Relaxed structures from a DFT study of the aqueous cleavage of the Si-Ge bond of SiH(OH)2-GeH3 (a cluster model of SiGe) by NH2O⁻; 3 further explicit waters

They can include metastable forms and fragments. Learned potentials proposed many of the starting structures.

The reactants' complex (1 Ge, 14 H, 1 N, 6 O and 1 Si atoms, charge -1, singlet), relaxed in B3LYP-D4 in a continuum of water:
23
pbc="F F F"
O 0.188 0.878 -0.59
Si 0.787 1.292 0.846
O 2.116 0.369 1.241
Ge -0.894 0.969 2.538
O 0.803 -1.604 -1.178
N 1.66 -1.992 -0.103
O -2.419 0.466 -0.847
O 1.077 2.031 -2.811
O -1.92 -2.293 -0.857
H 0.573 -0.635 -0.991
H 1.272 2.703 0.906
H 2.05 -0.555 0.854
H -2.209 1.734 2.239
H -1.292 -0.524 2.664
H -0.451 1.416 3.955
H 2.474 -2.434 -0.54
H 1.169 -2.735 0.404
H -1.441 0.668 -0.735
H -2.835 0.808 -0.041
H 0.756 1.594 -1.969
H 1.708 1.401 -3.188
H -2.22 -1.357 -0.822
H -0.95 -2.201 -0.972

The products' complex (1 Ge, 14 H, 1 N, 6 O and 1 Si atoms, charge -1, singlet), relaxed in B3LYP-D4 in a continuum of water:
23
pbc="F F F"
O 1.906 0.43 1.119
Si 2.591 0.346 -0.31
O 2.396 1.714 -1.235
Ge -3.05 -0.79 0.253
O 2.015 -0.973 -1.209
N 0.592 -0.959 -1.442
O 0.638 -1.754 1.959
O -0.3 1.848 1.396
O -0.423 1.693 -1.393
H 0.548 1.305 1.327
H 4.047 0.079 -0.318
H -3.32 0.6 -0.345
H -2.254 -1.643 -0.747
H -4.388 -1.485 0.567
H -2.247 -0.64 1.558
H 0.19 -1.596 -0.746
H 0.479 -1.425 -2.346
H -0.297 -1.571 1.785
H 1.118 -0.934 1.637
H 1.453 1.957 -1.38
H -0.96 1.235 1.752
H -0.2 0.728 -1.459
H -0.534 1.835 -0.425

An intermediate (1 Ge, 14 H, 1 N, 6 O and 1 Si atoms, charge -1, singlet), relaxed in B3LYP-D4 in a continuum of water:
23
pbc="F F F"
O -0.961 1.975 1.794
Si 0.362 1.145 1.12
O 1 1.747 -0.352
Ge 1.22 -0.899 2.104
O -0.779 0.117 0.174
N -1.7 0.747 -0.729
O 0.005 -2.057 -1.194
O 1.707 -0.088 -2.323
O -2.732 -1.464 -2.042
H -0.686 2.704 2.367
H 1.39 1.948 1.958
H 1.676 2.427 -0.217
H 0.566 -2.284 1.83
H 2.72 -1.083 1.728
H 1.243 -0.765 3.655
H -1.148 1.374 -1.325
H -2.295 1.356 -0.158
H 0.401 -2.699 -0.586
H -0.273 -1.295 -0.612
H 1.478 0.593 -1.649
H 1.201 -0.873 -2.027
H -1.94 -2.016 -1.915
H -2.456 -0.609 -1.601

An intermediate (1 Ge, 14 H, 1 N, 6 O and 1 Si atoms, charge -1, singlet), relaxed in B3LYP-D4 in a continuum of water:
23
pbc="F F F"
O -0.465 -1.563 0.339
Si -1.566 -1.241 -0.832
O -2.626 -0.122 -0.31
Ge 2.693 -0.82 -0.102
O -0.819 -0.799 -2.257
N -0.087 0.439 -2.265
O -1.72 1.593 1.526
O 0.457 2.107 -0.062
O -0.845 -0.648 2.933
H 0.53 -1.437 0.174
H -2.306 -2.446 -1.234
H 0.222 1.5 -0.815
H 2.917 0.665 0.469
H 4.119 -1.361 0.372
H 3.166 -0.451 -1.585
H -0.512 0.985 -3.021
H 0.849 0.182 -2.594
H -2.335 0.551 0.374
H -1.407 0.912 2.165
H 1.28 1.726 0.292
H -0.904 1.853 1.03
H -0.668 -1.05 2.05
H 0.026 -0.575 3.352

A reactant or product on its own (5 H, 1 N, 3 O and 1 Si atoms, singlet), relaxed in B3LYP-D4 in a continuum of water:
10
pbc="F F F"
N 0.305 -1.155 1.424
O 0.047 0.187 0.939
Si 0.178 0.268 -0.716
O -0.974 -0.584 -1.504
O -0.03 1.853 -1.079
H 1.005 -1.023 2.16
H -0.559 -1.419 1.907
H 1.462 -0.286 -1.163
H -1.911 -0.369 -1.369
H 0.476 2.527 -0.599
